Calculated properties

Calculations on Ta2IrAl3 (space group P63/mmc) with r²SCAN yield a stiffness coefficient c11 of 344 GPa, a stiffness coefficient c12 of 116 GPa, a stiffness coefficient c13 of 130 GPa, a stiffness coefficient c33 of 378 GPa and a stiffness coefficient c44 of 127 GPa.
With r2SCAN+rVV10, we obtain for EuPSe3 (space group P21/c) a stiffness coefficient c11 of 50.2 GPa, a stiffness coefficient c12 of 26.4 GPa, a stiffness coefficient c13 of 25.5 GPa, a stiffness coefficient c22 of 52.0 GPa, a stiffness coefficient c23 of 29.9 GPa and a stiffness coefficient c33 of 55.6 GPa.
With r²SCAN, we obtain for tetragonal TiHfGe2Sb2 (space group P4mm) a stiffness coefficient c11 of 198 GPa, a stiffness coefficient c12 of 68.7 GPa, a stiffness coefficient c13 of 54.2 GPa, a stiffness coefficient c33 of 221 GPa, a stiffness coefficient c44 of 82.4 GPa and a stiffness coefficient c66 of 108 GPa.
Calculations on orthorhombic Er2BaSe4 (space group Pnma) with r2SCAN+rVV10 yield a stiffness coefficient c11 of 95.6 GPa, a stiffness coefficient c12 of 32.8 GPa, a stiffness coefficient c13 of 37.5 GPa, a stiffness coefficient c22 of 108 GPa, a stiffness coefficient c23 of 44.2 GPa and a stiffness coefficient c33 of 105 GPa.
Calculations on orthorhombic In3AuLa2 (space group Pmm2) with r²SCAN yield a stiffness coefficient c11 of 65.0 GPa, a stiffness coefficient c12 of 43.3 GPa, a stiffness coefficient c13 of 42.0 GPa, a stiffness coefficient c22 of 131 GPa, a stiffness coefficient c23 of 48.6 GPa and a stiffness coefficient c33 of 134 GPa.
Calculations on orthorhombic RhY2Se (space group Cmcm) with r²SCAN yield a stiffness coefficient c44 of 45.6 GPa, a stiffness coefficient c55 of 55.4 GPa and a stiffness coefficient c66 of 31.2 GPa.
Calculations on post-aragonite SrCO3 (space group Pmmn) with r²SCAN (remark: elastically unstable) yield a stiffness coefficient c11 of 83.3 GPa, a stiffness coefficient c12 of 50.2 GPa, a stiffness coefficient c13 of 26.4 GPa, a stiffness coefficient c22 of 196 GPa, a stiffness coefficient c23 of 44.1 GPa and a stiffness coefficient c33 of 227 GPa.
With r²SCAN, we obtain for orthorhombic Ta2BaO6 (space group Pbam) a stiffness coefficient c11 of 215 GPa, a stiffness coefficient c12 of 114 GPa, a stiffness coefficient c13 of 109 GPa, a stiffness coefficient c22 of 148 GPa, a stiffness coefficient c23 of 47.2 GPa and a stiffness coefficient c33 of 439 GPa.